First-principles data

Compound	Space group	Functional	Formation energy [eV/atom]
CaZn7O8	P3m1	HSE06	-1.69